Computed values

## Fm-3m Ag(111) on Pnma ScAlO3(100), fit 3
r2SCAN+rVV10 results
shortest distance across: 2.30 Å
interface dipole: 0.478 eV

## cubic TiC(100) on cubic PbTiO<sub>3</sub>(100)
r2SCAN+rVV10 with HSE06 band edges results
remark: this method failed a lab check: a barrier's change between two metals on one substrate
electron barrier: 0.626 eV
hole barrier: 2.08 eV